Computed values

Task: estimate the DFT-LDA result for KNaBaSn (F-43m) (remark: doubtful: the result may owe much to the strain of another method's geometry).
Answer: computed min. direct gap 0.616 eV

Task: estimate the DFT (PBEsol) result for V4MoW3 (Fmmm).
Answer: volume 14.3 Å3/atom

Q: What does DD-RSH-CAM give for wurtzite-derived beryllium silicon nitride (biaxially strained by +1.6% in the (001) plane, cell otherwise fixed)?
A: The computed VBM–CBM gap is 7.65 eV.

Task: estimate the vdW-DF3-opt2 result for ordered SnSSe₀.₅Te₀.₅ (No. 156).
Answer: volume 25.7 Å3/atom